First-principles data

* SnAs2S2Te2 in I-4m2, on the lattice of SnSb2S2Te2: DFT-PBE (remark: doubtful) density of electronic states g(E) within roughly 0.2 eV on either side of the Fermi level 0.628 states/eV per atom